compound, system, theory, remark, result
bare wurtzite ZnO(10-10), "ordered monolayer of the thiol C8H18S (R-SH → RS* + H*, R = octyl, H* on a surface anion)", rev-vdW-DF2, "not checked against measurements; a small difference, which magnifies errors", ΔE_rxn per additional molecule for a coverage change from 2.98 to 3.98 nm⁻² (exothermic if negative) -2.2 eV; ΔE_rxn per additional molecule for a coverage change from 3.98 to 4.47 nm⁻² (exothermic if negative) -1.7 eV
phosphosilicate glass with one P to eight Si (modelled as Si32P4O74), "one N2 molecule, at one cell's bottleneck, in a ring of 9 Si and 9 O atoms, centred 1.45 Å from the nearest atom of the undisturbed glass, closest contact N to O 2.60 Å", PBE0-D3(BJ) on r²SCAN+rVV10 geometries, not checked against measurements; the glass is a bond-switching model, "activation energy of permeability (peak of the lowest-barrier path across the glass, gas-phase reference) 1.07 eV; Ea for diffusion (highest transition state on the easiest route through the glass vs. the most stable site) 1.39 eV"
ferroelectric orthorhombic hafnium oxide, "Al_Hf-F_O complex, most stable geometry for each charge state", HSE06 hybrid DFT, not checked against measurements, "lowest principal elastic dipole moment at charge -2 and EF = Ev (positive sign: defect expands the lattice) -9.7 eV; elastic dipole tensor, middle principal component, q = -2, EF at VBM, positive if the defect expands the lattice -3.8 eV; elastic dipole tensor, max. principal value (q = -2, EF at VBM, > 0 for expansion) 4.1 eV"
amorphous SiO₂ surface with an OH density of 4.1 nm⁻², "reaction Si(nBu)(OH)3 → C4H11O3Si* + H* (by O-H scission, opening one of the surface's Si-O bonds; Si(nBu)(OH)3 = butyltrihydroxysilane), in-plane cell area 1.45 nm²", r²SCAN+rVV10, one patch of a glass that a learned potential made; the slab has a lower form, dTS(H–O) of the bond formed in the reaction 1.25 Å; dTS(O–Si) of the bond formed in the reaction 1.75 Å; O–H separation at the saddle point for the bond that breaks 1.17 Å; O–Si separation at the saddle point for the bond that breaks 1.90 Å; lower limit of the transition-state imaginary frequency 1002 cm^-1; ΔZPE‡ relative to the separated reactants -0.03 eV
β-ZrF₄ (100) facet, "reaction Zr(acac)2* + F* + Sn(acac)2(g) → Zr(acac)3* + SnF(acac)(g) at a top Zr atom (originally bonded to 6 F), 1.54 nm² slab cell", rev-vdW-DF2//r²SCAN+rVV10, not checked against measurements; a state may be metastable; crowded by its periodic images, ligand uptake energy (negative = exothermic) 0.22 eV
SiH3Cl adsorbed on Si-terminated tetragonal MoSi2(112) precovered with 19.4 Mo per nm², 1.24 nm² cell, rev-vdW-DF2, this method missed its lab check on clean surfaces; an adsorbed state may be short-lived; it may split as it lands; it binds differently on the clean surface, shift in adsorption energy vs. the clean surface (positive if weaker) -0.58 eV
the gas-phase reaction Zn(NMe2)(OH) → Zn(OH) + NMe2, -, a collision-limit estimate on ωB97M-V//PBE0-D3(BJ), not checked against measurements, "log10(k∞,max/s⁻¹) at 200 °C -12.3; log10(k∞,max/s⁻¹) at 300 °C -6.9; log10(k∞,max/s⁻¹) at 400 °C -3.2"
the gas-phase reaction CH3CH2SH + Si(OCH3)(OSiH3)3 → Si(OH)(OSiH3)3 + CH3CH2SCH3, second reactant: a molecular model of a methoxy group; surface modeled: silica, PBE0-D3(BJ)//ωB97X-D3(BJ), not checked against measurements, ΔH‡(298 K) relative to separated reactants on the singlet surface 263.2 kJ/mol